Calculated properties

α-quartz germanium(IV) oxide (P3₁21), Ce-on-Ge substitution by DD-RSH-CAM -> r_min(Ce–O), charge state q = -1 2.19 Å, Ce off-site displacement, q = -1 0.32 Å
HfSiO4 (I41/amd), Ce on Hf's site by HSE -> r_min(Ce–O), charge state q = 0 2.21 Å, Ce off-site displacement, q = 0 0.00 Å, r_min(Ce–O), charge state q = -1 2.28 Å, Ce off-site displacement, q = -1 0.00 Å